The (100) surface of RuWO5 [Pmma] (9.6 Å film) was studied in CHGNet 0.3.0 (machine-learned potential), where its specific surface energy equals 0.4 J/m2.

Within PET-OMat-S (machine-learned potential), the (010) surface of Ag2HgGeS3Se [Cm] (7.9 Å film) is found to have a specific surface energy of 0.2 J/m2.